Computed values

DFT (LDA) gives WMoAs2Br2 (space group P3m1) a ΔE_f of -0.28 eV per atom. DFT (r2SCAN) gives rhombohedral Sc4CdCu2Zn (space group R-3m) a ΔE_f of -0.30 eV per atom. rMS-RPBEl predicts that rhombohedral Rh4Ni (space group R-3m) (remark: doubtful: it includes the strain energy of another functional's geometry) has a ΔE_f of 0.03 eV per atom. DFT (LDA) gives monoclinic In2AlAsN4 (space group Pm) (remark: doubtful: it includes the strain energy of another functional's geometry) a ΔE_f of -0.45 eV per atom. DFT (r2SCAN) gives tetragonal Ag3TlGa2S6 (space group I-4) a ΔE_f of -0.51 eV per atom. revTPSS predicts that tetragonal Hf4NbN4 (space group I4/m) (remark: doubtful: it includes the strain energy of another functional's geometry) has a ΔE_f of -1.63 eV per atom. DFT (r2SCAN) predicts that orthorhombic TaW5Ti (space group Fmm2) has a ΔE_f of -0.04 eV per atom. PET-OMAD-S (machine-learned potential) gives tetragonal MgAu2SiSe4 (space group I-42m) a ΔE_f of -0.34 eV per atom. DFT (r2SCAN) gives cubic BeTiIrAl (space group F-43m) a ΔE_f of -0.76 eV per atom. MACE-MPA-0+D3(BJ) (machine-learned potential) predicts that monoclinic CuZnInSe3 (space group Cm) has a ΔE_f of -0.49 eV per atom. DFT-PBEsol gives tetragonal Sr2Cu2CoO2S2 (space group I4/mmm) a ΔE_f of -1.41 eV per atom. rSCAN predicts that tetragonal Zr8C4O (space group P-4m2) (remark: doubtful: it includes the strain energy of another functional's geometry) has a ΔE_f of -1.13 eV per atom.